Simulation summary

β-silicon nitride (P63/m, #176), H_i–V_N pair, charge -3, Cs symmetry, local vibrational mode: the highest of 2, mainly a stretch of Si-H
functional: DFT (r2SCAN)
harmonic wavenumber: 1769 cm-1
harmonic wavenumber (D in place of the defect's H): 1269 cm-1
harmonic wavenumber (³⁰Si in place of ²⁸Si at a Si 1.56 Å from the defect's H): 1767 cm-1

hydroxylated β-Ga2O3(010) (starting terminal/bridging OH = 5.8/5.8 nm⁻²) with F substituting for OH at a coverage of 8.7 F nm⁻², removal of one surface atom as GaF3(g), 1.37 nm² cell
functional: HSE06//r2SCAN+rVV10
remark: not checked against measurements; a rebuilt layer, which a real surface needn't reach; an upper bound
removal energy (at the easiest site found, with any ligands taken from the surface): 4.23 eV

gas-phase reaction Si(CH3)2(N(CH3)2)2 + Si(NH2)4 → Si(CH3)2(NH2)(N(CH3)2) + Si(NH2)3(N(CH3)2), second reactant: a molecular model of an amino group; surface modeled: silicon nitride
functional: PBE0-D3(BJ) on a saddle from the learned potential OrbMol-v2
remark: not checked against measurements; DFT didn't confirm this saddle
transition-state electronic energy relative to the separated reactants (singlet path, step 2 of 2): 93.6 kJ/mol

a free-standing (111) film of 4 cation layers cut from non-polar orthorhombic (Pbcn) HfO2, indexed on a 4.9 × 5.7 × 5.2 Å cell, bare
functional: one-shot HSE06 on r2SCAN+rVV10 orbitals and geometries
remark: not checked against measurements; it may have no barrier to the lower form; only metastable
surface energy (mean of both faces): 1.36 J/m²
energy relative to the bulk monoclinic (P21/c) phase: 575.3 meV per cation

5-layer stack of WS2 in AbA BaB CbC BaB AbA stacking, sites lettered from the bottom, anions in capitals
functional: rev-vdW-DF2 with spin-orbit coupling
remark: not checked against measurements
valence band maximum relative to the vacuum above (at Γ): -5.377 eV
share of the valence band maximum on layer 1 from the bottom: 6 %
share of the valence band maximum on layer 2 from the bottom: 27 %
share of the valence band maximum on layer 3 from the bottom: 34 %
share of the valence band maximum on layer 4 from the bottom: 27 %
share of the valence band maximum on layer 5 from the bottom: 6 %

Ru(0001) with 4.0 F per nm² on its terrace, etch step *RuO2 + *F → RuO2F(g) (the Ru is an adatom, and takes F from the terrace), 1.01 nm² cell
functional: r2SCAN+rVV10
remark: not checked against measurements
reaction energy (to the adsorbed product in its lowest form found): -0.29 eV

the gas-phase dissociative ionization e⁻ + COS → CS + O⁺ + 2 e⁻
functional: ωB97M-V//ωB97X-D3(BJ)
remark: not checked against measurements; unsure, as CCSD(T) disagrees
thermochemical threshold energy at 0 K: 20.77 eV

low-density a-InGaZnO4 (ρ = 5.24 g/cm³), O atom (bonded to 2 Ga and 1 Zn; 2.69 Å from the defect) at interstitial H (charge +1; as a hydroxyl; nearest metals Ga at 2.4 Å, Ga at 2.5 Å, Ga at 2.5 Å, Ga at 2.6 Å and Zn at 2.8 Å)
functional: HSE06 on r2SCAN geometries
remark: such values missed their lab check; a learned potential made the glass
quadrupole coupling C_Q of ¹⁷O: 5.61 MHz

Si(111) with a monolayer of H (one on each outermost Si atom), etch step (*Si)GeH2Cl + HF(g) → *SiH + GeH2ClF(g) (HF breaking the last Ge-Si back bond), 1.15 nm² cell
functional: transition-state theory on HSE06-D3(BJ)//r2SCAN+rVV10 with a CCSD(T) cluster correction
remark: r2SCAN+rVV10 missed its lab check on barriers
log10 of the rate of crossing the barrier in s⁻¹ (from the gas at 1 Torr, per free site, 25 °C): -32.4
log10 of the rate of crossing the barrier in s⁻¹ (from the gas at 1 Torr, per free site, 250 °C): -17.3
log10 of the rate of crossing the barrier in s⁻¹ (from the gas at 1 Torr, per free site, 600 °C): -9.1
log10 of the rate constant of crossing the barrier in s⁻¹ (from the adsorbed state, 25 °C): -26.7
log10 of the rate constant of crossing the barrier in s⁻¹ (from the adsorbed state, 250 °C): -10.1

Zn-Si co-doped wurtzite GaN with 8.33% Zn and 8.33% Si on the cation sites, (0001) film at -2% biaxial strain, one quasi-random Ga40Zn4Si4N48 cell
functional: DFT (r2SCAN)
remark: the same calculation in HSE06 missed its lab check
calculated band gap (counting any defect levels): 2.04 eV

a-In–Ga–Zn–O with cation ratio In:Ga:Zn = 10:1:1, O atom (neighbours Ga at 1.90 Å (which has 4 O), In at 2.09 Å (5 O), In at 2.29 Å (6 O), In at 2.29 Å (4 O); 2.69 Å from the defect) at an O vacancy (charge 0; the missing O was bonded to 3 In; nearest metals In at 2.0 Å, In at 2.1 Å, In at 2.3 Å, In at 2.9 Å and Zn at 3.2 Å), 1 eV broadening, energy scale calibrated to ZnO's measured peak
functional: r2SCAN with a full core hole
remark: such values missed their lab check; a learned potential made the glass; it may ionize in a larger cell
onset of the O K-edge absorption (where the cross-section reaches 0.25 Mb): 531.55 eV
centroid of the O K-edge absorption (over 528 to 548 eV): 538.27 eV
peak energy of the O K-edge absorption (1st of 3 peaks): 532.6 eV
peak energy of the O K-edge absorption (2nd of 3 peaks): 534.3 eV
peak energy of the O K-edge absorption (3rd of 3 peaks): 537.2 eV

V_O near the a-HfO2/a-InGaZn4O7 interface, 2.0 Å into the amorphous InGaZn4O7 from interface 2, at a site bonded to 1 Ga + 1 In + 2 Zn
functional: hybrid DFT (HSE06)
remark: one site in one model; a metastable level; the glass itself may hold the carrier; includes a wider rearrangement of the stack; not converged with the cell's size; this method missed its lab check
transition level above valence band of amorphous InGaZn4O7 (+1/0): 1.93 eV
transition level below conduction band of amorphous InGaZn4O7 (+1/0): 0.54 eV
transition level above valence band of amorphous HfO2 (+1/0): 1.95 eV
transition level below conduction band of amorphous HfO2 (+1/0): 3.60 eV

tantalum hemicarbide (P-3m1, #164), Si diffusion via vacancies, on Ta's site, paired with a vacancy of Ta, rich limits set by the pure elements or spontaneous vacancies, ignoring other compounds
functional: RPBE on r2SCAN geometries
remark: the same calculation in r2SCAN missed its lab check; diffusion in real samples may be far faster
activation energy of diffusion with equilibrium vacancies (Ta-rich): 7.66 eV
activation energy of diffusion with equilibrium vacancies (C-rich): 6.67 eV

the gas-phase protolysis GaF3 + N2H4 → Ga(NH2NH)F2 + HF
functional: collision-limit rate theory on CCSD(T)//ωB97X-D3(BJ)
remark: the same calculation in ωB97M-V missed its lab check on rates; no saddle was found, and the real rate may be far lower; the pair may be trapped as a complex
log10 of an upper bound on the rate constant in cm³ molecule⁻¹ s⁻¹ (100 °C, high-pressure limit): -13.2
log10 of an upper bound on the rate constant in cm³ molecule⁻¹ s⁻¹ (200 °C, high-pressure limit): -12.3
log10 of an upper bound on the rate constant in cm³ molecule⁻¹ s⁻¹ (300 °C, high-pressure limit): -11.8
log10 of an upper bound on the rate constant in cm³ molecule⁻¹ s⁻¹ (400 °C, high-pressure limit): -11.4

amorphous sp²-bonded BN, one NH3 molecule
functional: r2SCAN on r2SCAN+rVV10 geometries
remark: not checked against measurements; the glass is a bond-switching model; for the intact gas, which may also react with the glass; in some cells a lower path may be missing, or the barrier is only a lower bound for its path, or one of the path's saddles is unconfirmed, so the barrier may be too low, or counted from a lower form of the glass
barrier to diffusion (highest point of the easiest path through the glass, relative to the lowest site, median over 5 cells): 4.44 eV

bixbyite In2O3 (Ia-3), Rh on In's site, on the 8a site with 6 O neighbours at a mean 2.18 Å
functional: DFT (r2SCAN)
remark: the spin is unsure
unpaired electrons (charge +3): 3
unpaired electrons (charge +2): 2
unpaired electrons (charge +1): 1
unpaired electrons (charge 0): 0.0
local moment on the Rh atom (charge +3, in its PAW sphere): 1.33 μB
local moment on the Rh atom (charge +2, in its PAW sphere): 1.21 μB

initially clean Pt(111) after adsorption of 11.2 Br atoms per nm², removal of one surface atom as PtBr4(g), 0.80 nm² cell
functional: rev-vdW-DF2//r2SCAN+rVV10
remark: not checked against measurements; a rebuilt layer, which a real surface needn't reach; an upper bound; r2SCAN+rVV10's magnetism here may be an artefact
removal energy (at the easiest site found, with any ligands taken from the surface): 2.80 eV

clean AlN(11-20) surface, reaction GaH(g) → GaH* (adsorption of a growth species), 1.07 nm² cell
functional: r2SCAN+rVV10
remark: charges from the smooth valence density
Bader charge of the adsorbed Ga atom: 0.48 e
Bader charge of the adsorbed H atom: -0.63 e

wurtzite GaN with Lu on 8.33% of the cation sites, (0001) film at +1% biaxial strain, one quasi-random Ga44Lu4N48 cell
functional: DFT (r2SCAN)
remark: not checked against measurements
longitudinal sound speed along c at open circuit: 7.19 km/s

a-In–Ga–Zn–O with cation ratio In:Ga:Zn = 2:1:2, Zn atom (bonded to 5 O; to 6 O without the defect; 2.84 Å from the defect) at an O vacancy holding two H (charge +2; as one H on metal and a hydroxyl; the missing O was bonded to 2 In and 2 Zn; nearest metals In at 2.2 Å, In at 2.6 Å, Zn at 2.7 Å, Zn at 3.0 Å and In at 3.8 Å)
functional: LAK on r2SCAN geometries
remark: such values missed their lab check; a learned potential made the glass; the structure isn't a minimum in HSE06
quadrupole coupling C_Q of ⁶⁷Zn: -30.7 MHz

IrAl (Pm-3m, #221), 1/2[11-1](112) slip
functional: DFT (r2SCAN)
remark: not checked against measurements; the energy rises all the way to the end
unstable stacking fault energy (relaxed only along the normal): 1685 mJ/m²
fraction of the slip at the energy's maximum (relaxed only along the normal): 1

amorphous In-Ga-Zn oxide (In:Ga:Zn = 1:3:2), O atom (neighbours Ga at 1.83 Å (which has 4 O), Ga at 1.84 Å (4 O)), defect-free, quenched sample 3, 1 eV broadening, energy scale calibrated to ZnO's measured peak
functional: r2SCAN with half a core hole
remark: such values missed their lab check; a learned potential made the glass
onset of the O K-edge absorption (where the cross-section reaches 0.25 Mb): 531.83 eV
centroid of the O K-edge absorption (over 528 to 548 eV): 538.62 eV
peak energy of the O K-edge absorption (1st of 2 peaks): 536.5 eV
peak energy of the O K-edge absorption (2nd of 2 peaks): 539.4 eV

tungsten (Im-3m, #229), freestanding [100]-oriented nanowire, 0.76 nm in diameter,, 9 atoms per repeat, 300 K, current along the wire
functional: RPBE on rescaled r2SCAN geometries
remark: not checked against measurements
ballistic conductance (Fermi level shifted by -0.2 eV): 9.50 G₀
ballistic conductance (Fermi level shifted by -0.1 eV): 11.9 G₀
ballistic conductance (Fermi level shifted by +0.1 eV): 11.2 G₀
ballistic conductance (Fermi level shifted by +0.2 eV): 9.30 G₀

a shorted capacitor of polar (Pca21) HfO2 (111) between V-ended VN(111) electrodes, 6 cation planes thick, rock-salt VN strained to fit the film, abrupt single-domain model, polarization counted from cubic fluorite
functional: r2SCAN+rVV10
remark: not checked against measurements; the electrode is strained by up to 7.3%; an electrode reconstructed
out-of-plane electric field in the film (negative if it opposes the polarization): 1.1 MV/cm

extra Ca atom in hydrogenated amorphous silicon carbide (SiC:H) with 42% H, charge 0, mean over cells' lowest sites
functional: DD-PBE0 on r2SCAN geometries
remark: not checked against measurements; the glass is a bond-switching model; the glass settled further in some cells
solution energy (against a free Ca atom): -1.59 eV

antipolar orthorhombic (Pbca) ZrO2 with Sm on 6.25% of the cation sites and compensating vacancies on 1.56% of the O sites, stress-free, one quasi-random Zr30Sm2O63 cell
functional: HSE06 on r2SCAN+rVV10 geometries
remark: not checked against measurements
energy relative to the polar Pca21 phase: -1.7 meV per formula unit

gas-phase dissociative electron attachment e⁻ + SnMe(NH2) → Sn(NH2)⁻ + CH3
functional: B2GP-PLYP-D3(BJ)//ωB97X-D3(BJ)
remark: not checked against measurements
thermochemical threshold energy at 0 K: 1.91 eV

Ta(CH3)Br4* dissociation to TaBr4* + CH3* on Al3Ta(110)-Al
functional: optB88-vdW//rev-vdW-DF2
remark: the same calculation in rev-vdW-DF2 missed its lab check
activation barrier from the adsorbed reactant: 0.29 eV

titanium silicon carbide (P63/mmc, #194), Ru_C defect
functional: DFT (r2SCAN)
Bader charge of Ru: -1.35 e
magnetic moment of Ru: 0.0 μB
relaxation volume: 17.4 Å³
shortest Ru-Ti distance: 2.20 Å
shortest Ru-Si distance: 2.65 Å

4H-silicon carbide (P63mc, #186), H_i–O_C pair, 4H polytype, charge +1, C1 symmetry
functional: DFT (r2SCAN)
remark: the structure may be metastable in r2SCAN
bond length H-Si (the shortest at the defect): 1.492 Å
mean distance from O to 2 Si neighbours (for the defect's O): 1.765 Å
net spin moment: 0 μB

P21/c ZrO2 co-doped with 12.5% La and 6.25% Si on the cation sublattice, charge-compensated by vacancies on 3.12% of O sites, stress-free, one quasi-random Zr26La4Si2O62 cell
functional: hybrid DFT (HSE06)
remark: not checked against measurements
mean optical permittivity: 4.29

O vacancy holding one H in amorphous In-Ga oxide (In:Ga = 1:2), mean over sites
functional: HSE06 (relaxed in HSE06) + transition-state theory with r2SCAN prefactors
remark: a learned potential made the glass; not checked against measurements
log10 of the lowest-barrier hop's rate per second (charge +1, H moves among the metals, at 100 °C): -5.7
log10 of the lowest-barrier hop's rate per second (charge +1, H moves among the metals, at 250 °C): -0.3
log10 of the lowest-barrier hop's rate per second (charge +1, H moves among the metals, at 400 °C): 2.7